Simulation summary

According to r2SCAN+rVV10, the ligand transfer F* + SiHCl(CH3)2 → H* + SiFCl(CH3)2, which hands H to a top Hf atom (originally bonded to 6 F) on a-HfF₄ (1.39 nm² cell) (remark: one site of one small amorphous model) has a length of the new H-Hf bond in the product of 1.83 Å.